When Nb4NiP [P4/mcc] is calculated with r2SCAN meta-GGA, the average DOS within approximately ±0.4 eV of the Fermi level is 0.789 states/eV per atom.